{"formula": "low-density a-InGaZnO4 (ρ = 5.53 g/cm³)", "case": "Ga atom (bonded to 4 O; 3.62 Å from the defect) at interstitial H (charge -1; as a hydroxyl; nearest metals Ga at 2.4 Å, In at 2.8 Å, In at 2.8 Å, Ga at 2.9 Å and Zn at 2.9 Å)", "xc": "DFT-r2SCAN", "remark": "not checked against measurements; a learned potential made the glass; it may ionize in a larger cell; metals trap two of the electrons, and in HSE06 such forms are almost never as stable as charge +1; includes a lasting rearrangement of the glass; without the cell's charged background, about 0.2 eV higher per unit of positive charge; with the core hole its sign may differ", "initial-state Ga 1s core-level shift (CLS) from the mean Ga binding energy in the defect-free film [eV]": 0.26, "Ga 1s binding energy shift in the initial-state approximation, relative to the same atom without the defect [eV]": -0.01}
{"formula": "Ga-Zn-O in the amorphous phase (Ga:Zn at. ratio 1:2)", "case": "Ga atom (bonded to 4 O; 3.72 Å from the defect) at an O vacancy (charge 0; the missing O was bonded to 2 Ga and 1 Zn; nearest metals Ga at 1.5 Å, Ga at 1.6 Å, Zn at 2.0 Å, Zn at 2.7 Å and Zn at 3.6 Å)", "xc": "DFT-r2SCAN", "remark": "not checked against measurements; a learned potential made the glass; with the core hole its sign may differ", "initial-state Ga 1s core-level shift (CLS) from the mean Ga binding energy in the defect-free film [eV]": 0.32, "Ga 1s binding energy shift in the initial-state approximation, relative to the same atom without the defect [eV]": 0.10}